First-principles data

- Ru(0001) with one hcp-bound O atom per four top-layer Ru atoms (2×2 periodicity), surface Ru atom (bonded to 9 Ru, and to Cl of the adsorbate; 1.2 Å below the adsorbate-free surface's top heavy atom; one of 4 alike) beside reacted Si2Cl6 (split into Cl4Si2 (on O and Ru) and 2 × Cl (on Ru)), coverage 0.99 per nm²: RPBE ΔSCF on r2SCAN+rVV10 geometries (remark: its lab check passed, but had no case like this; other products may be lower) Ru 3d5/2 core-electron binding energy (CEBE) from EF on a scale anchored to one measured line 279.68 eV, Ru 3d5/2 binding energy shift relative to the substrate peak -0.32 eV